DFT results

Calculations on Ta(CH$_3$OH)(CH$_3$O)$_4$(NH)* on the N-terminated ε-TaN(10$\bar{1}$1) surface with rev-vdW-DF2 (remark: this method missed its lab check; some starts fell apart, so it may be short-lived) yield a formation energy (against Ta(s), CH4(g), H2O(g), NH3(g) and H2(g)) of -2.42 eV.

With optB88-vdW//rev-vdW-DF2, we obtain for Hf(MeCp)2 adsorbed on Si-terminated HfSi(210) (axes b < c < a) (remark: the same calculation in rev-vdW-DF2 missed its lab check) a formation energy (against Hf(s), CH4(g) and H2(g)) of 9.76 eV.

Calculations on CCCHC(CF$_2$)O on the θ-CuAl$_2$(101) surface terminated by Al and Cu with rev-vdW-DF2 (remark: this method missed its lab check) yield a formation energy (against CH4(g), H2O(g), HF(g) and H2(g)) of 7.98 eV.

With optB88-vdW//rev-vdW-DF2, we obtain for c-CCCHCHCHCH/Ir(100) (remark: the same calculation in rev-vdW-DF2 missed its lab check) a formation energy (against CH4(g) and H2(g)) of 4.97 eV.

Calculations on H atom adsorbed on Ru(0001) at a F precoverage of 11.8 nm⁻² (surface cell area 1.02 nm²) with RPBE//rev-vdW-DF2 (remark: the same calculation in rev-vdW-DF2 missed its lab check on clean surfaces) yield a formation energy (against H2(g)) of 0.02 eV and a change in adsorption energy from the clean surface (positive if weaker) of 0.49 eV.

With rev-vdW-DF2, we obtain for CH2CH(CH2)NH adsorbed on Al-terminated NiAl(100) (remark: this method missed its lab check) a formation energy (against CH4(g), NH3(g) and H2(g)) of 0.11 eV.

Calculations on interstitial-type Zn defect near the boundary of non-crystalline HfO$_2$ on non-crystalline In$_3$GaZn$_2$O$_8$ (0.2 Å into the amorphous HfO2 from interface 2, bonded to 4 O at charge +2, Fermi level at the VBM of amorphous In3GaZn2O8, against hcp Zn) with HISS (remark: one site in one model; a hybrid's energy for a metal is a doubtful reference; not checked against measurements) yield a formation energy (charge +2) of -5.53 eV.

With DD-PBE0, we obtain for a V_O filled by one H in amorphous In-Al-O, In:Al = 2:1 (site mean, E$_F$ set to the CBM, μ values = ½E(O$_2$) and ½E(H$_2$)) (remark: a learned potential made the glass; not checked against measurements) a formation energy (charge +1) of 3.60 eV.

Calculations on Pt(111) with adsorbed SiF$_2$CH$_3$ with RPBE//rev-vdW-DF2 (remark: the same calculation in rev-vdW-DF2 missed its lab check) yield a formation energy (against CH4(g), SiH4(g), HF(g) and H2(g)) of -2.79 eV.

Calculations on SiH$_3$SiH$_2$ on Si-terminated Mo$_3$Si(110) with 14.8 preadsorbed Si atoms per nm² (surface cell area 1.35 nm²) with RPBE//rev-vdW-DF2 (remark: the same calculation in rev-vdW-DF2 missed its lab check on clean surfaces; the layer has a lower arrangement that the search missed) yield a formation energy (against SiH4(g) and H2(g)) of 0.13 eV.

With HSE06, we obtain for Ga on Hf's site near the interface of amorphous HfO2 on amorphous InGa3Zn2O8 (0.5 Å into the amorphous HfO2 from interface 1, at a site bonded to 6 O, Fermi level at the VBM of amorphous InGa3Zn2O8, against α-Ga and hcp Hf) (remark: one site in one model; not converged with the cell's size; a hybrid's energy for a metal is a doubtful reference; not checked against measurements) a formation energy (charge 0) of 7.26 eV and a formation energy (charge -1) of 8.48 eV.

With optB88-vdW//rev-vdW-DF2, we obtain for CH$_2$N on (010)-oriented ScSi with a mixed Sc/Si terminating layer (crystal axes chosen so that c < a < b) (remark: the same calculation in rev-vdW-DF2 missed its lab check) a formation energy (against CH4(g), NH3(g) and H2(g)) of 0.71 eV.

With HSE06, we obtain for an N vacancy close to the SiO$_2$/GaN interface for the two polar orientations of GaN (5.9 Å into the GaN from interface 2, the N face, (000-1), of GaN against SiO2, at a site bonded to 4 Ga, Fermi level at the VBM of GaN, against N2 molecules) (remark: one site in one model; not checked against measurements) a formation energy (charge +2) of 0.66 eV, a formation energy (charge +1) of 1.12 eV, a formation energy (charge 0) of 4.07 eV and a formation energy (charge -1) of 7.09 eV.

Calculations on RhCl2 adsorbed on Al/Rh-terminated RhAl(110) precovered with 7.9 CH per nm² (1.01 nm² cell) with optB88-vdW//rev-vdW-DF2 (remark: the same calculation in rev-vdW-DF2 missed its lab check on clean surfaces; the surface itself rearranges; the search may have missed a lower arrangement of the layer) yield a formation energy (against Rh(s), HCl(g) and H2(g)) of -3.08 eV and a change in adsorption energy from the clean surface (positive if weaker) of -1.30 eV.

Calculations on H interstitial in the interfacial region of Al$_2$O$_3$ on In-terminated (001) InAs (1.0 Å into the InAs from interface 2, the lower cation-terminated (001) face of InAs against Al2O3, bonded to 1 O at charge +1, bonded to 1 In at charge -1, Fermi level at the VBM of InAs, against H2 molecules) with HSE06 (remark: one site in one model; not converged with the cell's size; not checked against measurements) yield a formation energy (charge +1) of -1.39 eV.

With RPBE//rev-vdW-DF2, we obtain for CHCHCHCHCHCCHCH adsorbate on Al/Cu-terminated η2-CuAl(001) slab (axes b < c < a) (remark: the same calculation in rev-vdW-DF2 missed its lab check) a formation energy (against CH4(g) and H2(g)) of 11.42 eV.

Calculations on atomic W adsorbed on Si-terminated tetragonal WSi2(112) precovered with 14.5 Si per nm² (1.24 nm² cell) with r2SCAN+rVV10//rev-vdW-DF2 (remark: the same calculation in rev-vdW-DF2 missed its lab check on clean surfaces; an adsorbed state may be short-lived; the search may have missed a lower arrangement of the layer) yield a formation energy (against W(s)) of 0.66 eV and a change in adsorption energy from the clean surface (positive if weaker) of -0.86 eV.

Calculations on EtCp adsorbed on Al-terminated Ni2Al3(10-11) with optB88-vdW//rev-vdW-DF2 (remark: the same calculation in rev-vdW-DF2 missed its lab check) yield a formation energy (against CH4(g) and H2(g)) of 5.18 eV.

Calculations on SiHCl$_2$ on the Si-terminated (111) facet of TiSi$_2$ (C54 structure) after preadsorption of 10.3 CH$_3$ per nm² (surface cell area 1.36 nm²) with optB88-vdW//rev-vdW-DF2 (remark: the same calculation in rev-vdW-DF2 missed its lab check on clean surfaces; the surface itself rearranges; includes a transfer of charge that depends on the cell, and is probably overstated; the layer has a lower arrangement that the search missed; may include a further rebuilding of the surface) yield a formation energy (against HCl(g), SiH4(g) and H2(g)) of -0.78 eV.

With r2SCAN, we obtain for a C vacancy near the interface of SiO$_2$ on the (0001) and (000-1) faces of 4H-SiC (3.1 Å into the 4H-SiC from interface 2, the C face, (000-1), of 4H-SiC against SiO2, at a site bonded to 4 Si, Fermi level at the VBM of 4H-SiC, against graphite) (remark: one site in one model; involves a charge that breaks a bond of the interface's own; not checked against measurements) a formation energy (charge -1) of 6.35 eV and a formation energy (charge -2) of 8.81 eV.

Calculations on Co(tmeda)Cl adsorbed on Co(0001) (tmeda: tetramethylethylenediamine) with rev-vdW-DF2 (remark: this method missed its lab check; a pose with a barely broken bond is lower; some starts fell apart, so it may be short-lived) yield a formation energy (against Co(s), CH4(g), NH3(g), HCl(g) and H2(g)) of 3.48 eV.

Calculations on V_O in amorphous In-Sn-Zn-O (In:Sn:Zn = 1:1:1 at. ratio) (averaged over sites, Fermi level at E$_C$, chemical potential from ½O$_2$) with HSE06 (relaxed in HSE06) (remark: a learned potential made the glass; not checked against measurements; some of its traps are shallow in r2SCAN, and may ionise in a larger cell) yield a formation energy (charge 0) of 3.34 eV.

With RPBE//rev-vdW-DF2, we obtain for H adatom on Ni/Si-terminated NiSi(111) pre-dosed with Ni at 7.8 nm⁻² (surface cell area 1.16 nm²) (remark: the same calculation in rev-vdW-DF2 missed its lab check on clean surfaces) a formation energy (against H2(g)) of -0.51 eV and a change in adsorption energy from the clean surface (positive if weaker) of 0.02 eV.

Calculations on Al(N(CH$_3$)$_2$) adspecies on the (110) surface of Al/Ru-terminated RuAl with rev-vdW-DF2 (remark: this method missed its lab check) yield a formation energy (against Al(s), CH4(g), NH3(g) and H2(g)) of 0.02 eV.

With RPBE//rev-vdW-DF2, we obtain for NH adsorbed on the Mo(321) surface with 14.4 preadsorbed NH per nm² (surface cell area 1.11 nm²) (remark: the same calculation in rev-vdW-DF2 missed its lab check on clean surfaces; the search may have missed a lower arrangement of the layer) a formation energy (against NH3(g) and H2(g)) of 0.04 eV and a change in adsorption energy from the clean surface (positive if weaker) of 0.94 eV.

Calculations on O at an interstitial site in amorphous In-Zn oxide (In:Zn = 1:1 at. ratio) (site where it relaxes to a peroxide ion at charge 0, O bonded to Zn (1.96, 2.09 Å) and its partner O to Zn (2.06 Å), In (2.13 Å), E$_F$ at the conduction band bottom, against ½O$_2$) with DD-PBE0 (remark: a learned potential made the glass; not checked against measurements, and a related check on crystals missed; a single hole may be bound too weakly; one site in one model) yield a formation energy (charge -1) of 0.72 eV.

Calculations on interstitial H near the interface of Hf0.5Zr0.5O2/SiO2 on Si(001) (0.7 Å into the amorphous SiO2 from interface 1, the upper (001) face of Si against SiO2, bonded to 2 Si at charge +1, bonded to 1 Si at charge -1, Fermi level at the VBM of Si, against H2 molecules) with HSE06 (remark: one site in one model; not converged with the cell's size; its depth differs with its charge; not checked against measurements) yield a formation energy (charge -1) of 2.00 eV.

Calculations on Hf_Mo near the a-HfO$_2$/monolayer MoS$_2$ interface (3.0 Å into the monolayer MoS2 from interface 2, at a site bonded to 6 S, Fermi level at the VBM of monolayer MoS2, against hcp Hf and bcc Mo) with HSE06+D3(BJ) (remark: one site in one model; a hybrid's energy for a metal is a doubtful reference; not checked against measurements) yield a formation energy (charge +1) of -0.69 eV, a formation energy (charge -1) of 0.14 eV and a formation energy (charge -2) of 1.30 eV.

Calculations on a-In-Ga-Zn-O (In:Ga:Zn = 2:3:1) containing an O_i defect (site that relaxes to a peroxide ion in charge state 0, with one O bonded to Ga at 1.90 Å and In at 2.16 Å and the second O to Ga at 1.94 Å and Zn at 2.18 Å, E$_F$ = E$_{CBM}$, μ referenced to ½O$_2$) with DD-PBE0 (remark: a learned potential made the glass; not checked against measurements, and a related check on crystals missed; one site in one model) yield a formation energy (charge 0) of 0.95 eV.

Calculations on cyclo[C(CH2)CCHCHCH] adsorbed on Si-terminated PtSi(011) (axes b < a < c) precovered with 15.8 Si per nm² (surface cell area 1.58 nm²) with RPBE//rev-vdW-DF2 (remark: the same calculation in rev-vdW-DF2 missed its lab check on clean surfaces; the surface itself rearranges; the search may have missed a lower arrangement of the layer) yield a formation energy (against CH4(g) and H2(g)) of 7.50 eV and a change in adsorption energy from the clean surface (positive if weaker) of -0.22 eV.

With HISS, we obtain for interstitial-type O defect near the boundary of non-crystalline HfO$_2$ on non-crystalline In$_2$O$_3$ (3.4 Å into amorphous HfO$_2$ from interface 2, bonded to 3 Hf + 1 O at charge 0 and to 3 Hf at charge -2, E$_F$ at the VBM of amorphous In$_2$O$_3$, relative to O$_2$ molecules) (remark: one site in one model; its depth differs with its charge; not checked against measurements) a formation energy (charge -2) of 6.67 eV.

With r2SCAN, we obtain for fluorine substituting for oxygen in amorphous indium gallium oxide with In:Ga = 1:1 (where the host O had bonds of 1.83 Å to Ga and 2.09 and 2.10 Å to In, Fermi level at the bottom of the conduction band, with respect to 1/2 F$_2$ and 1/2 O$_2$) (remark: a learned potential made the glass; not checked against measurements; one site in one model; includes a lasting rearrangement of the glass) a formation energy (charge +1) of -1.21 eV.